Computed values

According to PBEsol, a 4-atom Ti cluster on bare TiN(111), ending in Ti (unreacted with the surface) (remark: the same calculation in r2SCAN+rVV10 missed its lab check; includes a change of the slab's own moment; the slab's magnetism may be an artefact) has an energy of the heaped or upright form less the flat-lying form of 1.79 eV. At the HSE06 level, vanadium at the calcium position in α-calcium fluoride (with the pure elements as reservoirs) (remark: a hybrid suits this metal reservoir poorly; not checked against measurements) shows a defect formation energy at mid-gap of 2.44 eV, a lowest-formation-energy charge state at midgap of 1 e, an E_f(q = +3, EF = E_VBM) of -5.63 eV, an E_f(q = +2, EF = E_VBM) of -4.46 eV, an E_f(q = +1, EF = E_VBM) of -2.28 eV and an E_f(q = 0, EF = E_VBM) of 3.25 eV. At the HSE06 level, a hydrogen interstitial defect next to antimony on a lattice site in silicon-I (net spin 0 μB at charge +2 and 1 μB at charge +1) (remark: one charge is never the lowest (negative U); the pair isn't bound at some charges; such values missed their lab check) shows a PL band width W(0 K) for electron capture by the +2 state of 0.10 eV and a full width at half maximum of the emission band at 0 K for hole capture at charge +1 of 0.09 eV. According to binary-encounter-Bethe (BEB) theory on Hartree-Fock orbitals with an ωB97M-V threshold, gaseous ReO3(OH) (name: hydroxotrioxorhenium) (remark: not checked against measurements; Hartree-Fock's electronic state may differ from DFT's) has a total electron-impact ionization cross section at 15 eV of 0.382 Å², a total electron-impact ionization cross section at 20 eV of 1.74 Å², a total electron-impact ionization cross section at 30 eV of 4.60 Å², a total electron-impact ionization cross section at 50 eV of 7.50 Å², a total electron-impact ionization cross section at 70 eV of 8.60 Å² and a total electron-impact ionization cross section at 100 eV of 9.01 Å².